Simulation summary

| crystal | space group | theory | calculated E_g (incl. any SOC shift) − small electron polaron level depth [eV] |
|---|---|---|---|
| fresnoite (Ba2TiSi2O8) | - | derived from HSE06, and from the study of self-trapping (r2SCAN, with the carrier's self-interaction removed), with any spin-orbit correction | 3.46 |
| HfGeO4 | I41/a | derived from HSE06, and from the study of self-trapping (r2SCAN, with the carrier's self-interaction removed), with any spin-orbit correction | 4.15 |
| Bi2(SeO3)2(SeO4) | C2/c | derived from HSE06, and from the study of self-trapping (r2SCAN, with the carrier's self-interaction removed), with any spin-orbit correction | 0.62 |
| orthorhombic CaZrO3 | - | derived from HSE06, and from the study of self-trapping (r2SCAN, with the carrier's self-interaction removed), with any spin-orbit correction | 4.85 |